DFT results

With r²SCAN+rVV10, we obtain for C12H14MnN4O14 in P-1 (remark: without LO-TO splitting) a highest Γ-point phonon frequency of 3702 cm⁻¹.
With PBEsol, we obtain for orthorhombic TiNiSi<sub>4</sub> in F222, #22 (remark: without LO-TO splitting) a highest Γ-point phonon frequency of 451 cm⁻¹.
With MACE-MPA-0 (machine-learned potential), we obtain for cubic BaSrLuFeO<sub>6</sub> in F-43m, #216 (remark: without LO-TO splitting) a highest Γ-point phonon frequency of 599 cm⁻¹.
Calculations on MnCoNbSi₂ in I4̄m2, No. 119 with LDA (remark: not the ground state; doubtful; without LO-TO splitting) yield a highest Γ-point phonon frequency of 534 cm⁻¹.
With MACE-MPA-0 (machine-learned potential), we obtain for monoclinic FePdNi in C2/m, #12 (remark: without LO-TO splitting) a highest Γ-point phonon frequency of 223 cm⁻¹.
With PBEsol, we obtain for Co2WGe2 in I4/mmm (remark: without LO-TO splitting) a highest Γ-point phonon frequency of 359 cm⁻¹.
With r2SCAN, we obtain for tetragonal Sc<sub>3</sub>Mn<sub>2</sub>Ag in P4/mmm, #123 (remark: doubtful: it relaxed to a cell whose proportions differ from the given one's by over 8%; without LO-TO splitting) a highest Γ-point phonon frequency of 202 cm⁻¹.
With PET-MAD-S 1.6 (machine-learned potential), we obtain for cubic SnPo in F-43m, #216 (remark: without LO-TO splitting) a highest Γ-point phonon frequency of 104 cm⁻¹.
With SevenNet-l3i5 (machine-learned potential), we obtain for tetragonal CsVSb in P4/nmm, #129 (remark: without LO-TO splitting) a highest Γ-point phonon frequency of 193 cm⁻¹.
With PBEsol, we obtain for δ-titanium(II) hydride (remark: doubtful: the cells may differ in a second way, such as a distortion that only some of them made, so their differences needn't come from the stated change; without LO-TO splitting) a highest Γ-point phonon frequency of 1312 cm⁻¹.
Calculations on orthorhombic RhSbTe in Pmn2<sub>1</sub>, #31 with MACE-MPA-0 (machine-learned potential) (remark: without LO-TO splitting) yield a highest Γ-point phonon frequency of 217 cm⁻¹.
With HISS, we obtain for Ca6Sc2O in Fm-3m (remark: without LO-TO splitting) a highest Γ-point phonon frequency of 242 cm⁻¹.